DFT results

compound & symmetry & system & method & result \\
\hline
Ag$_{2}$O$_{9}$P$_{3}$ & P6$_{3}$/mcm & (20-21) slab & DFT (r2SCAN) & specific surface energy 0.42 J/m2 \\
Hf$_{3}$Te$_{2}$ & I4/mmm & - & rev-vdW-DF2 & ρ$_{calc}$ 10.71 g cm⁻³; E$_{hull}$ (compound itself excluded from the hull) -14 meV/atom; electronic density of states at the Fermi level N(E$_{F}$) 0.48 per eV per atom \\
Bi$_{3}$InS$_{6}$ & R3m & - & DFT (r2SCAN) & ρ$_{calc}$ 5.90 g cm⁻³; cohesive energy (E$_{coh}$) 3.16 eV atom⁻¹ \\
CuGa$_{2}$Lu & Cmcm & (112) slab & DFT (r2SCAN) & E$_{vac}$ − E$_{F}$ 4.08 eV \\
Rb2SiS3 & C2/m & - & derived from HSE06, and from the study of self-trapping (r2SCAN, with the carrier's self-interaction removed), with any spin-orbit correction & theoretical band gap (including any spin-orbit correction) minus the self-trapped hole level depth 2.53 eV \\
Zn2TaN3 & Cmc21 & - & the study of doping limits (r2SCAN, against HSE06's band edges) & n-type doping limit below the CBM 0.30 eV; p-type pinning energy relative to the VBM 1.26 eV \\
Cu$_{2}$ZnZr & Fm-3m & (110) slab & DFT (r2SCAN) & specific surface energy 1.82 J/m2 \\
CoAl6 & C2/c & - & DFT (r2SCAN) & ρ$_{calc}$ 3.56 g cm⁻³; E$_{hull}$ (compound itself excluded from the hull) 54 meV/atom; cohesive energy (E$_{coh}$) 3.92 eV atom⁻¹; electronic density of states at the Fermi level N(E$_{F}$) 0.35 per eV per atom \\